FeCoNi2B4 [Pm] / r2SCAN meta-GGA / density of electronic states g(E) within roughly 0.2 eV on either side of the Fermi level: 0.362 states/eV per atom
AgAuIn2O4 [P-6m2, hexagonal] / revPBE (remark: doubtful) / density of electronic states g(E) within roughly 0.2 eV on either side of the Fermi level: 0.064 states/eV per atom
GaAlNSb [R3m], at 8 GPa / r2SCAN+D4 (remark: doubtful: the k-mesh, or the interpolation on it, may be too coarse) / density of electronic states g(E) within roughly 0.2 eV on either side of the Fermi level: 0.237 states/eV per atom / average Fermi velocity: 9.025 10⁵ m/s
HfV4C2N3 [R3m, rhombohedral], pressurized to 8 GPa / DFT (PBEsol) / density of electronic states g(E) within roughly 0.2 eV on either side of the Fermi level: 0.590 states/eV per atom
W2PtNi [Pmmm, orthorhombic], +1.5% biaxial strain parallel to (001), zero out-of-plane strain / DFT (PBE) / density of electronic states g(E) within roughly 0.2 eV on either side of the Fermi level: 0.841 states/eV per atom / average Fermi velocity: 3.420 10⁵ m/s / total energy per atom referenced to zero strain: 13.29 meV atom⁻¹ / direction-averaged in-plane stress σip (positive for tension): 9.295 GPa
MoGeSi [I4mm, tetragonal], +0.75% strain applied along the [001] axis / DFT (PBEsol) / density of electronic states g(E) within roughly 0.2 eV on either side of the Fermi level: 0.141 states/eV per atom / total energy per atom referenced to zero strain: 0.932 meV atom⁻¹ / uniaxial stress σ (positive in tension): 2.848 GPa
ZnHgS2 [R-3m] / DFT (PBE) / density of electronic states g(E) within roughly 0.2 eV on either side of the Fermi level: 0.283 states/eV per atom / average Fermi velocity: 4.267 10⁵ m/s
PdNiGe [P4/nmm, tetragonal], +3% biaxial strain parallel to (001), zero out-of-plane strain / PW91 / density of electronic states g(E) within roughly 0.2 eV on either side of the Fermi level: 0.191 states/eV per atom
PtPd2Ni3Si3 [Pm], +2% biaxial strain in the (001) plane, other dimensions held / DFT (PBE) / density of electronic states g(E) within roughly 0.2 eV on either side of the Fermi level: 0.259 states/eV per atom / total energy per atom referenced to zero strain: 10.99 meV atom⁻¹ / direction-averaged in-plane stress σip (positive for tension): 6.812 GPa
CrFe4 [C2/m, monoclinic], +3.6% strain applied along the [001] axis / DFT (PBEsol) (remark: doubtful) / density of electronic states g(E) within roughly 0.2 eV on either side of the Fermi level: 0.840 states/eV per atom / spin polarization P close to the Fermi level: 25.65 % / maximum local spin moment: 2.273 Bohr magnetons / total energy per atom referenced to zero strain: 13.93 meV atom⁻¹ / uniaxial stress σ (positive in tension): 11.03 GPa
PtFe3 [P2/m, monoclinic] / DFT (PBEsol) / density of electronic states g(E) within roughly 0.2 eV on either side of the Fermi level: 0.751 states/eV per atom / average Fermi velocity: 3.525 10⁵ m/s / spin polarization P close to the Fermi level: -53.74 % / maximum local spin moment: 2.790 Bohr magnetons [experiment: PtFe3 (ordered fcc, Pm-3m): ordered moment = 2.7 μB (for Fe)]
TiTaVSi6 [P2, monoclinic], +2% strain applied along the [010] axis / revTPSS / density of electronic states g(E) within roughly 0.2 eV on either side of the Fermi level: 0.311 states/eV per atom
WZrS4 [P-6m2, hexagonal], (0001) plane strained biaxially by +1.5% / GFN1-xTB (tight binding) (remark: doubtful: it relaxed to a cell whose proportions differ from the given one's by over 8%) / density of electronic states g(E) within roughly 0.2 eV on either side of the Fermi level: 0.199 states/eV per atom / total energy per atom referenced to zero strain: 5.003 meV atom⁻¹ / direction-averaged in-plane stress σip (positive for tension): 2.753 GPa
In4SbBi3 [Amm2] / DFT (PBEsol) / density of electronic states g(E) within roughly 0.2 eV on either side of the Fermi level: 0.287 states/eV per atom
TiPtS2Se2 [P-3m1] / DFT-LDA (remark: doubtful) / density of electronic states g(E) within roughly 0.2 eV on either side of the Fermi level: 0.298 states/eV per atom
rhombohedral Bi, pressurized to 3 GPa / r2SCAN+rVV10 (remark: doubtful) / density of electronic states g(E) within roughly 0.2 eV on either side of the Fermi level: 0.046 states/eV per atom
bcc Cr / AM05 / density of electronic states g(E) within roughly 0.2 eV on either side of the Fermi level: 0.662 states/eV per atom / average Fermi velocity: 5.457 10⁵ m/s / G_VRH: 141.6 GPa / E_VRH: 367.0 GPa / elastic constant C11: 557.0 GPa / elastic constant C12: 171.2 GPa [experiment: shear modulus = 115 GPa (293 K, isotropic aggregate), Young's modulus = 290 GPa (bcc, 293 K), C11 = 350 GPa (single crystal, 293 K), C12 = 67.8 GPa (bcc, single crystal, 298 K)]
B2 CoFe [Pm-3m] / r2SCAN meta-GGA / density of electronic states g(E) within roughly 0.2 eV on either side of the Fermi level: 0.346 states/eV per atom / average Fermi velocity: 6.612 10⁵ m/s / spin polarization P close to the Fermi level: -24.49 % / maximum local spin moment: 3.027 Bohr magnetons [experiment: ordered moment = 2.8 μB (for Fe, ordered alloy, approximate, neutron diffraction and magnetization)]
PdSe2 [P63/mmc, hexagonal] / optB88-vdW / density of electronic states g(E) within roughly 0.2 eV on either side of the Fermi level: 0.562 states/eV per atom
InNiO3 [P4mm, tetragonal], with the lattice vectors of BiNiO3 / DFT (PBE) / density of electronic states g(E) within roughly 0.2 eV on either side of the Fermi level: 0.370 states/eV per atom
CuIn4 [I4/mmm, tetragonal] / LAK / density of electronic states g(E) within roughly 0.2 eV on either side of the Fermi level: 0.374 states/eV per atom
TaMoSe2Te2 [P3m1], +2.4% biaxial strain in the (0001) plane / DFT (PBEsol) / density of electronic states g(E) within roughly 0.2 eV on either side of the Fermi level: 0.526 states/eV per atom
Ag2NiSn [F-43m, cubic] / DFT (PBE) / density of electronic states g(E) within roughly 0.2 eV on either side of the Fermi level: 0.473 states/eV per atom / average Fermi velocity: 7.112 10⁵ m/s
CsLiAg2Cl6 [I-4m2, tetragonal], pressurized to 1.5 GPa / DFT (PBEsol) / density of electronic states g(E) within roughly 0.2 eV on either side of the Fermi level: 0.218 states/eV per atom
RbN2 [I4/mmm, tetragonal], (100) plane strained biaxially by -0.75% / DFT-LDA / density of electronic states g(E) within roughly 0.2 eV on either side of the Fermi level: 0.537 states/eV per atom / average Fermi velocity: 4.022 10⁵ m/s / total energy per atom referenced to zero strain: 0.302 meV atom⁻¹ / direction-averaged in-plane stress σip (positive for tension): -0.475 GPa
Ti6GaPb [P-6m2], at 2 GPa / DFT (PBEsol) (remark: doubtful) / density of electronic states g(E) within roughly 0.2 eV on either side of the Fermi level: 0.855 states/eV per atom
Ti4Co5Ni [P4/mmm], -1% biaxial strain in the (110) plane / DFT (PBEsol) / density of electronic states g(E) within roughly 0.2 eV on either side of the Fermi level: 1.111 states/eV per atom / spin polarization P close to the Fermi level: -11.98 % / maximum local spin moment: 0.350 Bohr magnetons / total energy per atom referenced to zero strain: 2.730 meV atom⁻¹ / direction-averaged in-plane stress σip (positive for tension): -3.768 GPa
Hf3ZrC4 [P4/mmm] / DFT (PBE) / density of electronic states g(E) within roughly 0.2 eV on either side of the Fermi level: 0.142 states/eV per atom
NiMn [R-3m, rhombohedral], (0001) plane strained biaxially by +3% / PW91 / density of electronic states g(E) within roughly 0.2 eV on either side of the Fermi level: 1.685 states/eV per atom / average Fermi velocity: 2.751 10⁵ m/s
WMo [Cmmm, orthorhombic], (100) plane strained biaxially by -2% / DFT (PBE) / density of electronic states g(E) within roughly 0.2 eV on either side of the Fermi level: 0.530 states/eV per atom / total energy per atom referenced to zero strain: 23.04 meV atom⁻¹ / direction-averaged in-plane stress σip (positive for tension): -11.67 GPa
BiTaSe4 [P-6m2, hexagonal], (0001) plane strained biaxially by +0.75% / PBE+D3(BJ) / density of electronic states g(E) within roughly 0.2 eV on either side of the Fermi level: 0.749 states/eV per atom / total energy per atom referenced to zero strain: 0.985 meV atom⁻¹ / direction-averaged in-plane stress σip (positive for tension): 0.916 GPa
Ta3W4Ag [Pm, monoclinic], +1% strain applied along the [010] axis / DFT (PBEsol) / density of electronic states g(E) within roughly 0.2 eV on either side of the Fermi level: 0.706 states/eV per atom